Task: estimate the transition-state theory on HSE06-D3(BJ)//r²SCAN+rVV10 result for the reaction [C5H9O2]* + MoCl5 → Cl* + [C5H9O2]MoCl4 at a full inhibitor layer of pivalic acid (bound by tBuCOOH + OH* → C5H9O2* + H2O; 2.8 per nm²) on a-SiO2 slab with 4.1 surface OH per nm² (1.45 nm² supercell, gas pressure 10 Pa) (remark: not checked against measurements; an unconfirmed saddle; one patch of a glass that a learned potential made; the slab has a lower form; with estimated vibrations).
Answer: log10 of the net rate per site in s⁻¹, ignoring competing reactions (250 °C) -2.3, log10 of the net rate per site in s⁻¹, ignoring competing reactions (400 °C) -1.9 and log10 of the net rate per site in s⁻¹, ignoring competing reactions (550 °C) -1.6

Task: estimate the transition-state theory on ωB97M-V//r²SCAN+rVV10 result for the reaction SiMe3(NMe2) → SiMe3* + NMe2* (SiMe3(NMe2) = (dimethylamino)trimethylsilane) on a-Al2O3 slab with 7.2 surface OH per nm² (1.11 nm² supercell, gas pressure 10 Pa) (remark: r2SCAN+rVV10 missed its lab check on sticking probabilities; one patch of a glass that a learned potential made; the product can fall back, so it assumes a further step that takes 1 s; the slab has a lower form; with estimated vibrations).
Answer: log10 of the net rate per site in s⁻¹, ignoring competing reactions (150 °C) -16.0, log10 of the net rate per site in s⁻¹, ignoring competing reactions (250 °C) -16.0, log10 of the net rate per site in s⁻¹, ignoring competing reactions (350 °C) -16.0 and log10 of the net rate per site in s⁻¹, ignoring competing reactions (450 °C) -16.0